RPBE ΔSCF on r2SCAN+rVV10 geometries run on clean (010) face of orthorhombic NiSi (Pnma, shortest axis b), surface Ni atom (bonded to 4 Si, and to 2 C of the adsorbate; 0.2 Å above the adsorbate-free surface's top heavy atom) beside intact adsorbed CoCp(CO)2, coverage = 0.89/nm2 (remark: its lab check passed, but had no case like this; the thin slab distorts; the surface is metastable, as it has a lower form; partly dissociated, with a bond stretched by over 18%; its calibration, in a metal, may not carry over; a bond of the surface opens) finished: Ni 2p3/2 core-electron binding energy (CEBE) from E_F on a scale anchored to one measured line = 853.05 eV
r2SCAN ΔSCF on r2SCAN+rVV10 geometries run on bare NiAl(110), surface Ni atom (bonded to H, 6 Al and 4 Ni, and to Al of the adsorbate; 0.1 Å above the adsorbate-free surface's top heavy atom; one of 2 alike) beside intact adsorbed AlH3(NMe3), coverage 1.08 per nm² (remark: its lab check passed, but had no case like this) finished: Ni 2p3/2 core-electron binding energy (CEBE) from E_F on a scale anchored to one measured line = 853.24 eV, nickel 2p3/2 core-electron binding energy shift (ΔCEBE) from the same level in the substrate = 0.37 eV, initial-state Ni 2p3/2 chemical shift referenced to the substrate signal = 0.44 eV, Ni 2p3/2 final-state shift vs. the substrate line = -0.07 eV